[HSE06] InGaSe3 [R3m, #160]: computed band gap = 1.19 eV
[G₀W₀@r²SCAN] B2O3 (diboron trioxide) [P6_3/m, #176]: least direct gap by G0W0 from r2SCAN = 10.27 eV, excess of the least direct gap over the band gap by G0W0 from r2SCAN = 0.00 eV
[r²SCAN] MoO3 [I23]: density = 4.47 g/cm³, energy above competing phases = -31 meV/atom, cohesive energy = 5.61 eV/atom; vs experiment: MoO3 (Pnma): density 4.69 g/cm³ (298 K); MoO3 (orthorhombic, Pnma): cohesive energy 2136 kJ/mol, or 5.535 eV per atom (atomization energy at 0 K)
[r²SCAN] ScHf5N3 [C2/m, #12], (010) surface: surface energy = 2.31 J/m2
[r²SCAN+rVV10] SrHf4N6 [Cmcm, #63]: volume = 12.9 Å³/atom
[QSGW with the vertex] MgBeH4 [Pnma, #62]: band gap by QSGW with the vertex = 6.78 eV, least direct gap by QSGW with the vertex = 7.31 eV
[HSE06] CaMg(AsO4)(OH) [P212121]: computed least direct gap = 5.97 eV
[r²SCAN] CoGeTeO6 [P312, #149]: shear modulus = 73 GPa, Young's modulus = 190 GPa
[r²SCAN] BeRh2O4 [Pnma], (203) surface: surface energy = 1.60 J/m2
[r²SCAN] Hf6CN5 [C2/m, #12]: bulk modulus = 273 GPa
[HSE06 with spin-orbit coupling where it matters, over all directions] Mg3Be8Al6Si2N16 [P-3m1, #164]: mean electron effective mass = 0.64 m_e
[r²SCAN+U] MnTiV4O14 [P-3, #147]: shear modulus = 29 GPa, Young's modulus = 66 GPa
[r²SCAN] KCu4TeS2 [P4/mmm, #123]: formation energy = -0.48 eV/atom
[r²SCAN] Hf3BN [Pnma], (101) surface: surface energy = 2.64 J/m2
[r²SCAN] Be3WN4 [Pmn21]: density = 6.23 g/cm³, energy above competing phases = -10 meV/atom, cohesive energy = 5.79 eV/atom
[r²SCAN] Cr2CN [P-6m2] (remark: the magnetic order is undecided): net magnetic moment = 0.12 μB/atom
[a search for surface states (r²SCAN)] ordered CuAlTe1.5Se0.5 [C2, #5], face: (1 0 1): computed part of the gap that surface states fill = 0.57 eV, computed reach of filled surface states into the gap = 0.05 eV, computed reach of empty surface states into the gap = 0.52 eV
[r²SCAN] Zr2TaGa [Fm-3m, #225]: shear modulus = 37 GPa, Young's modulus = 102 GPa
[r²SCAN] beta-silver orthovanadate: formation energy = -1.23 eV/atom
[HSEsol] Ca5Ag12CdTe12 [P-1, #2]: net magnetic moment = 0.00 μB/atom
[r²SCAN] Sr3Zr2O7 [I4/mmm, #139]: formation energy = -3.45 eV/atom
[r²SCAN] ordered Hf0.5Zr0.5O2 [P-1, #2], (1-11) surface (remark: with the H2O split): adsorption energy of H2O on a metal or metalloid ion = -1.43 eV, adsorption energy of H2O on a metal or metalloid ion less that of NH3 = -0.24 eV
[RPBE] Fe5Te4 [P4mm], (001) surface, slab: large: adsorption energy of H by RPBE = 0.49 eV, adsorption energy of CO by RPBE = -1.01 eV, adsorption energy of H less that of CO by RPBE = 1.50 eV
[r²SCAN] KCr3Ir2S8 [C2/m, #12] (remark: the magnetic order is undecided): net magnetic moment = 0.21 μB/atom
[BEEF-vdW, on RPBE's structures] Nb2Si2AsP [Pmma], (001) surface, slab: large: adsorption energy of H by BEEF-vdW = -0.34 eV
[PBEsol] Ti12Ga4Sn3C8 [R3m, #160]: volume = 13.8 Å³/atom
[r²SCAN] Zr7Co4ZnAs8 [P3m1, #156]: shear modulus = 55 GPa, Young's modulus = 144 GPa
[r²SCAN+rVV10] K3ScBr6 [R-3, #148]: volume = 34.6 Å³/atom
[r²SCAN] ScTiN [R-3m, #166]: density = 4.21 g/cm³, energy above competing phases = 71 meV/atom, cohesive energy = 5.90 eV/atom, states at Fermi level = 0.58 per eV per atom
[r²SCAN+rVV10] Na3GeTeSe2 [P2_1/c, #14]: volume = 26.9 Å³/atom
[r²SCAN+rVV10] Li2Ca6NiCu3As6 [P-62m], (10-10) surface, no spin: work function = 3.22 eV
[LDA] MgPd [Pnma, #62]: formation energy = -0.63 eV/atom